Computed values

clean MgO(100) slab, band of the symmetric C-H stretch of CH3 bonded to Mg and Si (one mode per cell) at the reacting site after the step SiMe3(NMe2) → SiMe3* + NMe2*, in-plane cell area of 1.4 nm²
functional: r2SCAN+rVV10
remark: not checked against measurements; the product may have lower forms
infrared band strength per cell for out-of-plane polarisation: 0.5 km/mol